Simulation summary

| Crystal | Symmetry | System | Functional | Energy of formation of a 5 nm nanocrystal based on surface slabs optimised with an ML potential instead of DFT [eV per atom] |
|---|---|---|---|---|
| BiInO$_{2}$ | P6$_{3}$/mmc | - | r2SCAN+rVV10, with faces that a learned potential relaxed and DFT didn't | -1.290 |
| YSc$_{3}$O$_{6}$ | Ia-3 | face: (2 1 1) | r2SCAN, with faces that a learned potential relaxed and DFT didn't | -3.692 |
| Ba$_{2}$Nb$_{5}$O$_{9}$ | P4/mmm | - | r2SCAN, with faces that a learned potential relaxed and DFT didn't | -2.638 |
| cryolite-type Na$_{3}$YF$_{6}$ | P2$_{1}$/c | - | r2SCAN+rVV10, with faces that a learned potential relaxed and DFT didn't | -3.501 |
| Li$_{4}$Ce$_{3}$Ge$_{4}$ | Immm | - | r2SCAN+rVV10, with faces that a learned potential relaxed and DFT didn't | -0.517 |
| Ba3(AsO4)2 | R-3m | - | r2SCAN+rVV10, with faces that a learned potential relaxed and DFT didn't | -2.496 |
| beta-MgMoO$_{4}$ | C2/m | - | r2SCAN, with faces that a learned potential relaxed and DFT didn't | -2.451 |
| Zn$_{7}$P$_{10}$ | Fdd2 | - | r2SCAN+rVV10, with faces that a learned potential relaxed and DFT didn't | -0.113 |